DFT results

Within rev-vdW-DF2, the elementary step Mo(PF$_{3}$)$_{3}$* + * → Mo(PF$_{3}$)$_{2}$* + PF$_{3}$* on Si-terminated Mo$_{3}$Si(110) is found to have a Mo-P distance in the transition state (breaking bond) of 3.37 Å, a magnitude of the transition state's imaginary frequency (rigid slab) of 93 cm-1, a net Bader charge on the adsorbate in the transition state of -0.19 e and a zero-point correction to the forward barrier of -0.04 eV.